Q: What does r2SCAN+SOC give for TiMo5Sb2 (P-4m2)?
A: The calculated band-gap energy is 0.0 eV.